DFT results

Compound & Space group & System & Theory & Remark & Formation energy [eV] \\
\hline
AlZn$_2$Pd$_3$Zr$_3$ & Amm2 & neutral Pd self-interstitial, vs. pure elements, 27 atoms/cell & optB86b-vdW & doubtful: it includes the strain energy of another functional's geometry & 1.15 \\
PdHfSi & P31m & neutral Pd-on-Si antisite (next to 3 Hf and 6 Pd), vs. pure elements, 27 atoms/cell & r²SCAN & - & 0.92 \\
Al$_6$CrHf & P4/mmm & neutral Cr-on-Hf antisite, vs. pure elements, 32 atoms/cell & PET-OMat-S (machine-learned potential) & - & 1.11 \\
GaAl6PAs6 & R3m & neutral P interstitial, 42-atom cell, from the pure elements & r²SCAN & - & 2.94 \\
Mo$_2$WTaSe$_8$ & Cm & neutral Mo self-interstitial, vs. pure elements, 24 atoms/cell & rVV10 & doubtful: the cells may differ in a second way, such as a distortion that only some of them made, so their differences needn't come from the stated change & 1.88 \\
Ni$_3$Fe$_5$B$_4$ & Amm2 & neutral missing Fe atom (site 1 of 4), vs. pure elements, 36 atoms/cell & PET-OMat-S (machine-learned potential) & - & 1.35 \\
RbAg3CdC6N6 & P312 & neutral Li interstitial, 34-atom cell, from the pure elements & rev-vdW-DF2 & doubtful: it includes the strain energy of another functional's geometry & -0.28 \\
AgAsS & Pnma & neutral S vacancy, 48-atom cell, from the pure elements & PET-MAD-S 1.6 (machine-learned potential) & - & 1.11 \\
Ga$_6$InSb$_7$ & R3m & neutral Cu interstitial defect, vs. pure elements, 42 atoms/cell & MS1 & doubtful: it includes the strain energy of another functional's geometry & 1.25 \\
YAuSi & Pnma & neutral H interstitial, 24-atom cell, from the pure elements & PBEsol & - & -0.28 \\
Pt$_2$Ru & I4/mmm & neutral H interstitial defect, 27-site supercell, μ_Ru at the Ru-rich limit & r²SCAN+SOC & - & 0.90 \\
InCu$_2$Au & I$\bar{4}$m2 & neutral missing In atom, vs. pure elements, 36 atoms/cell & HSE06 & doubtful: it includes the strain energy of another functional's geometry & 1.22 \\
RuZnSn4 & I4/mcm & neutral Sn vacancy, 24-atom cell, from the pure elements & r²SCAN & - & 0.76 \\
SnNiTi$_{10}$Sb$_4$ & C2 & neutral Ti-on-Sb antisite, vs. pure elements, 32 atoms/cell & PET-OMat-S (machine-learned potential) & - & 2.07 \\
PdRb$_2$F$_3$Br & Amm2 & neutral missing Rb atom, vs. pure elements, 28 atoms/cell & r²SCAN+D3(BJ)-ATM & - & 4.86 \\
AlPSiS & - & neutral missing Si atom in a sheet, vs. pure elements, 48 atoms/cell & r²SCAN+D4 & - & 1.91 \\
SnSSe & R3m & neutral missing Se atom (site 1 of 2), vs. pure elements, 24 atoms/cell & r²SCAN & - & 1.37 \\
Rh$_6$MgSi$_4$ & P$\bar{6}$m2 & neutral missing Rh atom (4-fold site), vs. pure elements, 33 atoms/cell & PET-OMat-S (machine-learned potential) & - & 1.79 \\
GaInCu$_2$Pd$_2$Hf$_2$ & P$\bar{4}$m2 & neutral missing Ga atom, vs. pure elements, 32 atoms/cell & HSE06 & doubtful: it includes the strain energy of another functional's geometry & 3.16 \\
Sn$_2$Si$_4$C$_3$Ge$_3$ & Pm & neutral missing Ge atom (site 2 of 3), vs. pure elements, 24 atoms/cell & vdW-DF2 & doubtful: it includes the strain energy of another functional's geometry & -1.09 \\
Zn$_{15}$Rh & P312 & neutral missing Zn atom (site 2 of 5), 48-site supercell, μ_Rh at the Rh-rich limit & r²SCAN+SOC & doubtful: it includes the strain energy of another functional's geometry & 0.08 \\
salt of tartar & P2$_1$/c & neutral missing C atom, vs. pure elements, 24 atoms/cell & r²SCAN & doubtful & 7.12 \\
In4GaTe3Se2 & C2/m & neutral Ga-on-In antisite (site 1 of 2), 30-atom cell, from the pure elements & r²SCAN & - & 0.34 \\
ordered Ge$_{0.25}$Si$_{0.75}$ & Pmm2 & neutral missing Si atom (next to 1 Ge and 3 Si), 32-site supercell, μ_Ge at the Ge-rich limit & PBEsol & doubtful & 3.22 \\